Within HSE06, P replacing Si neighboring an interstitial H atom in hafnon (HfSiO4) (charge -1, spin 1/2, about C1 symmetry, nucleus: Hf with 8 O at 2.09 to 2.33 Å, 3.76 Å from the atom with the most spin) (remark: this charge is never the stable one) is found to have an integrated spin magnetization in the atom's Voronoi volume of 0.028 electrons, an integrated s spin density inside the atomic PAW sphere of 0.001 electrons, an integrated p spin density inside the atomic PAW sphere of 0.001 electrons and an atomic d spin population ρ_d (PAW sphere) of 0.027 electrons.